crystal; space group; theory; result
Ca5Ir3O12; P-62m; r2SCAN; spin polarisation of current -31 %
CeNiNpO6; No. 163; HSE06; "sizes of the largest moments within atomic spheres (Ni) 1.70 μB; sizes of the largest moments within atomic spheres (Np) 1.05 μB"
ordered CsK0.5Li0.5Te; No. 72; r2SCAN+rVV10; "hole mass (along c) 0.77 m_e; hole mass (along a) 7.4 m_e; hole mass (along b) 7.4 m_e"
NaTm(SeO4)2; No. 2; r2SCAN; bulk modulus 71 GPa